{"formula": "an extra He atom in amorphous WN", "case": "mean over cells", "xc": "r2SCAN meta-GGA", "remark": "not checked against measurements; a learned potential made the glass", "zero-point correction to the solution energy at the most stable site (from He gas) [eV]": 0.08, "zero-point correction to the activation energy of permeation (from He gas) [eV]": 0.10, "zero-point correction to the activation energy of diffusion [eV]": 0.02}
{"formula": "excess oxygen atom in a-Ti60Ni40", "case": "average over simulation cells", "xc": "r2SCAN meta-GGA", "remark": "not checked against measurements; a learned potential made the glass", "zero-point correction to the solution energy at the most stable site (from triplet O2 gas) [eV]": 0.03, "zero-point correction to the activation energy of permeation (from triplet O2 gas) [eV]": 0.01, "zero-point correction to the activation energy of diffusion [eV]": -0.02}